Simulation summary

## V_O with 2 added H near the a-Al2O3/a-In3GaZn2O8 interface, 6.7 Å into the amorphous In3GaZn2O8 from interface 2
TASK results
remark: one site in one model; the glass itself may hold the carrier; the passivant doesn't stay bonded at the defect; the defect moves or rebonds away from this site; an unsure charge correction; the same calculation in HSE06 missed its lab check
transition level above valence band of amorphous In3GaZn2O8 (+4/+2): 1.94 eV

## α-cristobalite SiO2(101) slab terminated by 4.9 single Si–OH groups per nm² of surface, etch step (*O)SiF3 + PF5(g) → *OPF4 + SiF4(g) (PF5 breaking the last Si-O back bond; once the site has reacted with 2 HF), 1.63 nm² cell
HSE06-D3(BJ)//r2SCAN+rVV10 results
theoretical gap of the thin slab with its surface states (before the step): 7.73 eV
highest occupied level of the slab (before the step, relative to vacuum): -9.20 eV
lowest unoccupied level of the slab (before the step, relative to vacuum): -1.47 eV
theoretical gap of the thin slab with its surface states (after the step, with any gaseous product gone): 7.72 eV
highest occupied level of the slab (after the step, with any gaseous product gone, relative to vacuum): -9.11 eV
lowest unoccupied level of the slab (after the step, with any gaseous product gone, relative to vacuum): -1.39 eV

## amorphous In-Ga-O with In:Ga = 1:5, In atom (neighbours O at 2.07, 2.08, 2.13, 2.15 and 2.15 Å; nearest metal Ga at 2.93 Å; 3.0 Å from the defect) at an O vacancy (charge +2; the missing O was bonded to 2 In and 2 Ga; nearest metals Ga at 2.0 Å, In at 2.4 Å, In at 3.0 Å, Ga at 3.1 Å and In at 3.3 Å)
LAK on r2SCAN geometries results
remark: such values missed their lab check, which had only other elements; a learned potential made the glass; includes a lasting rearrangement of the glass
quadrupole coupling C_Q of ¹¹⁵In: 366 MHz
field-gradient asymmetry η: 0.18

## substitutional N at the O site in amorphous InGaZnO4 quenched at 270 K/ps, at an O site originally bonded to Ga at 1.87 Å, Zn at 2.03 Å, Zn at 2.05 Å, In at 2.26 Å
HSE06 (relaxed in HSE06) results
remark: a learned potential made the glass; not checked against measurements, and a related check on crystals missed; one site in one model
effective correlation energy U: -1.00 eV

## gas-phase dissociative ionization e⁻ + Hf(CH2tBu)Cl3 → Hf(CH2tBu)Cl2⁺ (rearranged) + Cl + 2 e⁻
PBE0-D3(BJ)//ωB97X-D3(BJ) results
remark: not checked against measurements
thermochemical threshold energy at 0 K: 11.44 eV

## amorphous Si3N4 with 4.3 × 10¹⁴ F/cm² and 4.3 × 10¹⁴ NH/cm², etch step (*N)2SiF2 + HF(g) + H2O(g) → (*N)SiF3 + *NH + H2O(g) (HF breaking the Si-N back bond, with H2O as the proton's relay; once the site has reacted with 1 HF), at the Si that starts bonded to F at 1.58, F at 1.58, N at 1.72 and N at 1.74 Å, whose 1.72 Å bond breaks, 1.16 nm² cell
HSE06-D3(BJ)//r2SCAN+rVV10 results
remark: one patch of a glass that a learned potential made; one site of one small amorphous model; the saddle covers only part of the step; the surface is metastable, as it has a lower form
theoretical gap of the thin slab with its surface states (at the transition state): 5.03 eV

## otherwise hydrogen-covered (0001) face of 4H-SiC with bilayer steps, reaction H(g) + CH3* → CH2* + H2(g) (abstraction by a radical) at a surface C atom at a step's edge, a neighbouring C bears H, 2.62 nm² cell
transition-state theory on ωB97M-V//r2SCAN+rVV10 with a CCSD(T) cluster correction results
remark: r2SCAN+rVV10 missed its lab check on barriers
log10 of the rate of crossing the barrier in s⁻¹ (from the gas at 1 Torr, per free site, 1100 °C): 3.9
log10 of the rate of crossing the barrier in s⁻¹ (from the gas at 1 Torr, per free site, 1350 °C): 4.1
log10 of the rate of crossing the barrier in s⁻¹ (from the gas at 1 Torr, per free site, 1600 °C): 4.3

## the gas-phase ion-pair formation e⁻ + tmeda → CH3NCH2CH2N(CH3)2⁺ (rearranged) + CH3⁻ + e⁻, parent molecule: tetramethylethylenediamine
ωB97M-V//ωB97X-D3(BJ) results
remark: not checked against measurements
thermochemical threshold energy at 0 K: 8.00 eV

## SiClI3 on Ni-terminated delta-Ni2Si(100) (axes b < a < c)
r2SCAN+rVV10//rev-vdW-DF2 results
remark: the same calculation in rev-vdW-DF2 missed its lab check; some starts fell apart, so it may be short-lived
adsorption energy (negative if bound): -2.07 eV
formation energy (against HCl(g), SiH4(g), HI(g) and H2(g)): -4.92 eV

## gas-phase dissociative electron attachment e⁻ + SnCpMe3 → SnMe3 + Cp⁻
B2GP-PLYP-D3(BJ)//ωB97X-D3(BJ) results
remark: not checked against measurements
thermochemical threshold energy at 0 K: 0.73 eV

## titanium disilicide (space group Cmcm), platinum dopant on a silicon site (PtSi), the 4c Si site whose nearest neighbor is Si at 2.38 Å
r²SCAN results
relaxation volume (216-site supercell): 6.7 Å³
distance from the defect atom to the nearest Si atom: 2.34 Å
Bader charge of the Pt defect atom: -1.85 e

## fourth transition state in the aqueous oxidation of the Ge-Si bond of Ge(SiH3)(OH)2-SiH3 (a cluster model of SiGe) by HO2⁻, 2 further explicit waters, etchant at 1 mol/L, multistep oxidation; at this point: Ge-O forms and O-O breaks
ωB97M-V/SMD//B3LYP-D4 results
Ge-Si Wiberg bond order (bond to the leaving group): 0.37
intrinsic atomic orbital charge on the central Ge: 0.60 e
intrinsic atomic orbital charge on the leaving Si: 0.84 e
Ge-O Wiberg bond order (forming bond): 0.15